First-principles data

Q: What does unimolecular rate theory on ωB97M(2)//PBE0-D3(BJ) give for gaseous Ru(acac)2(CO)2 (10 Pa in 100 Pa of N2, acac: acetylacetonate) (remark: the same calculation in ωB97M-V missed its lab check on main-group rates)?
A: The log10 of an upper bound on the total one-step unimolecular decomposition rate in s⁻¹ (100 °C) is -6.2, the log10 of an upper bound on the total one-step unimolecular decomposition rate in s⁻¹ (200 °C) is -1.1, the log10 of an upper bound on the total one-step unimolecular decomposition rate in s⁻¹ (300 °C) is 2.2, the log10 of an upper bound on the total one-step unimolecular decomposition rate in s⁻¹ (400 °C) is 4.6 and the temperature at which an upper bound on the total one-step unimolecular decomposition rate reaches 0.01 s⁻¹ is 180 °C.

Q: What does HSE06 give for wurtzite ZnO with uncompensated vacancies on 4.17% of the O sites (stress-free, Zn48O46 cell, single domain) (remark: not checked against measurements)?
A: The piezoelectric constant e33 is 1.05 C/m², the piezoelectric constant e31 is -0.48 C/m², the piezoelectric constant e15 is -0.35 C/m² and the piezoelectric constant e31,f of a clamped film is -0.96 C/m².